crystal  symmetry  method  result
II-Ni4Nb2O9  -  r²SCAN+U  r.m.s. amplitude of vibration of oxygen parallel to the a axis at 298 K 0.074 Å; root mean square displacement (RMSD) of O along the crystallographic b axis at 298 K 0.071 Å; u_rms of O along c at 298 K 0.077 Å
Pr3WO6(BO3)  P63  r²SCAN  u_rms of Pr along c at 298 K 0.068 Å; rms displacement of Pr perpendicular to c at 298 K 0.068 Å; u_rms of W along c at 298 K 0.059 Å; rms displacement of W perpendicular to c at 298 K 0.061 Å; u_rms of B along c at 298 K 0.076 Å; rms displacement of B perpendicular to c at 298 K 0.073 Å
NaI3O8  #81  r²SCAN  u_rms of Na along c at 298 K 0.168 Å; rms displacement of Na perpendicular to c at 298 K 0.143 Å; u_rms of I along c at 298 K 0.108 Å; rms displacement of I perpendicular to c at 298 K 0.112 Å; u_rms of O along c at 298 K 0.146 Å; rms displacement of O perpendicular to c at 298 K 0.146 Å
cadmium arsenide (CdAs2)  #33  r²SCAN+rVV10  r.m.s. amplitude of vibration of cadmium parallel to the a axis at 298 K 0.125 Å; root mean square displacement (RMSD) of Cd along the crystallographic b axis at 298 K 0.129 Å; u_rms of Cd along c at 298 K 0.131 Å; r.m.s. amplitude of vibration of arsenic parallel to the a axis at 298 K 0.112 Å; root mean square displacement (RMSD) of As along the crystallographic b axis at 298 K 0.107 Å; u_rms of As along c at 298 K 0.108 Å
strontium nickel oxide (Sr6Ni5O15)  #155  r²SCAN+U  u_rms of Sr along c at 298 K 0.093 Å; rms displacement of Sr perpendicular to c at 298 K 0.081 Å; u_rms of Ni along c at 298 K 0.063 Å; rms displacement of Ni perpendicular to c at 298 K 0.067 Å; u_rms of O along c at 298 K 0.084 Å; rms displacement of O perpendicular to c at 298 K 0.088 Å
silver beryllium tin telluride (Ag2BeSnTe4)  #121  r²SCAN+rVV10  u_rms of Ag along c at 298 K 0.163 Å; rms displacement of Ag perpendicular to c at 298 K 0.178 Å; u_rms of Be along c at 298 K 0.131 Å; rms displacement of Be perpendicular to c at 298 K 0.128 Å; u_rms of Sn along c at 298 K 0.123 Å; rms displacement of Sn perpendicular to c at 298 K 0.113 Å
Ba3GdRu2O9  P63/mmc  r²SCAN  u_rms of O along c at 298 K 0.100 Å; rms displacement of O perpendicular to c at 298 K 0.104 Å
CuBS2  #122  r²SCAN  u_rms of Cu along c at 298 K 0.096 Å; rms displacement of Cu perpendicular to c at 298 K 0.092 Å; u_rms of B along c at 298 K 0.075 Å; rms displacement of B perpendicular to c at 298 K 0.075 Å; u_rms of S along c at 298 K 0.071 Å; rms displacement of S perpendicular to c at 298 K 0.068 Å
manganese tantalum sulfide (MnTa2S6)  #12  r²SCAN+rVV10  r.m.s. amplitude of vibration of manganese parallel to the a axis at 298 K 0.108 Å; root mean square displacement (RMSD) of Mn along the crystallographic b axis at 298 K 0.109 Å; u_rms of Mn along c at 298 K 0.088 Å; r.m.s. amplitude of vibration of tantalum parallel to the a axis at 298 K 0.099 Å; root mean square displacement (RMSD) of Ta along the crystallographic b axis at 298 K 0.068 Å; u_rms of Ta along c at 298 K 0.077 Å
NbSn2 intermetallic  #70  r²SCAN  r.m.s. amplitude of vibration of niobium parallel to the a axis at 298 K 0.067 Å; root mean square displacement (RMSD) of Nb along the crystallographic b axis at 298 K 0.064 Å; u_rms of Nb along c at 298 K 0.066 Å; r.m.s. amplitude of vibration of tin parallel to the a axis at 298 K 0.094 Å; root mean square displacement (RMSD) of Sn along the crystallographic b axis at 298 K 0.096 Å; u_rms of Sn along c at 298 K 0.124 Å
ZnN4H8Cl2  #12  r²SCAN+rVV10  r.m.s. amplitude of vibration of zinc parallel to the a axis at 298 K 0.153 Å; root mean square displacement (RMSD) of Zn along the crystallographic b axis at 298 K 0.127 Å; u_rms of Zn along c at 298 K 0.098 Å; r.m.s. amplitude of vibration of nitrogen parallel to the a axis at 298 K 0.136 Å; root mean square displacement (RMSD) of N along the crystallographic b axis at 298 K 0.128 Å; u_rms of N along c at 298 K 0.108 Å
calcium gallium nitride (Ca3Ga2N4)  #12  r²SCAN  r.m.s. amplitude of vibration of nitrogen parallel to the a axis at 298 K 0.077 Å; root mean square displacement (RMSD) of N along the crystallographic b axis at 298 K 0.074 Å; u_rms of N along c at 298 K 0.076 Å
Sr3Au2 intermetallic  #148  r²SCAN  u_rms of Sr along c at 298 K 0.134 Å; rms displacement of Sr perpendicular to c at 298 K 0.134 Å; u_rms of Au along c at 298 K 0.146 Å; rms displacement of Au perpendicular to c at 298 K 0.149 Å
Co3V2O8  Cmc21  r²SCAN+U  r.m.s. amplitude of vibration of oxygen parallel to the a axis at 298 K 0.082 Å; root mean square displacement (RMSD) of O along the crystallographic b axis at 298 K 0.083 Å; u_rms of O along c at 298 K 0.082 Å
titanium molybdenum carbide (TiMoC2)  #160  r²SCAN  u_rms of Ti along c at 298 K 0.047 Å; rms displacement of Ti perpendicular to c at 298 K 0.049 Å; u_rms of Mo along c at 298 K 0.039 Å; rms displacement of Mo perpendicular to c at 298 K 0.041 Å; u_rms of C along c at 298 K 0.056 Å; rms displacement of C perpendicular to c at 298 K 0.056 Å
durangite (NaAl(AsO4)F)  -  r²SCAN  r.m.s. amplitude of vibration of sodium parallel to the a axis at 298 K 0.113 Å; root mean square displacement (RMSD) of Na along the crystallographic b axis at 298 K 0.084 Å; u_rms of Na along c at 298 K 0.154 Å; r.m.s. amplitude of vibration of aluminum parallel to the a axis at 298 K 0.067 Å; root mean square displacement (RMSD) of Al along the crystallographic b axis at 298 K 0.063 Å; u_rms of Al along c at 298 K 0.063 Å
HgInAsSe  #160  r²SCAN+rVV10  u_rms of Hg along c at 298 K 0.158 Å; rms displacement of Hg perpendicular to c at 298 K 0.211 Å; u_rms of In along c at 298 K 0.136 Å; rms displacement of In perpendicular to c at 298 K 0.127 Å; u_rms of As along c at 298 K 0.136 Å; rms displacement of As perpendicular to c at 298 K 0.116 Å
copper nickel fluoride (Cu2NiF5)  #63  r²SCAN+U  r.m.s. amplitude of vibration of fluorine parallel to the a axis at 298 K 0.139 Å; root mean square displacement (RMSD) of F along the crystallographic b axis at 298 K 0.141 Å; u_rms of F along c at 298 K 0.131 Å
cesium gadolinium telluride (CsGdTe4)  #125  r²SCAN+rVV10  u_rms of Cs along c at 298 K 0.152 Å; rms displacement of Cs perpendicular to c at 298 K 0.172 Å; u_rms of Gd along c at 298 K 0.148 Å; rms displacement of Gd perpendicular to c at 298 K 0.100 Å; u_rms of Te along c at 298 K 0.151 Å; rms displacement of Te perpendicular to c at 298 K 0.113 Å
LaIrIn5  P4/mmm  r²SCAN  u_rms of La along c at 298 K 0.078 Å; rms displacement of La perpendicular to c at 298 K 0.073 Å; u_rms of Ir along c at 298 K 0.086 Å; rms displacement of Ir perpendicular to c at 298 K 0.074 Å; u_rms of In along c at 298 K 0.094 Å; rms displacement of In perpendicular to c at 298 K 0.102 Å
barium bismuth aluminum oxide (BaBi2Al4O12)  #87  r²SCAN  u_rms of O along c at 298 K 0.066 Å; rms displacement of O perpendicular to c at 298 K 0.075 Å
gadolinium tin sulfide (Gd2SnS5)  #55  r²SCAN  r.m.s. amplitude of vibration of gadolinium parallel to the a axis at 298 K 0.098 Å; root mean square displacement (RMSD) of Gd along the crystallographic b axis at 298 K 0.081 Å; u_rms of Gd along c at 298 K 0.072 Å; r.m.s. amplitude of vibration of tin parallel to the a axis at 298 K 0.091 Å; root mean square displacement (RMSD) of Sn along the crystallographic b axis at 298 K 0.079 Å; u_rms of Sn along c at 298 K 0.073 Å
BaCaZnBi2  Cmc21  r²SCAN+rVV10  r.m.s. amplitude of vibration of zinc parallel to the a axis at 298 K 0.115 Å; root mean square displacement (RMSD) of Zn along the crystallographic b axis at 298 K 0.126 Å; u_rms of Zn along c at 298 K 0.141 Å; r.m.s. amplitude of vibration of bismuth parallel to the a axis at 298 K 0.096 Å; root mean square displacement (RMSD) of Bi along the crystallographic b axis at 298 K 0.104 Å; u_rms of Bi along c at 298 K 0.117 Å
SrCaTi2Ge2O10  P21  r²SCAN  r.m.s. amplitude of vibration of titanium parallel to the a axis at 298 K 0.071 Å; root mean square displacement (RMSD) of Ti along the crystallographic b axis at 298 K 0.068 Å; u_rms of Ti along c at 298 K 0.069 Å; r.m.s. amplitude of vibration of germanium parallel to the a axis at 298 K 0.063 Å; root mean square displacement (RMSD) of Ge along the crystallographic b axis at 298 K 0.061 Å; u_rms of Ge along c at 298 K 0.068 Å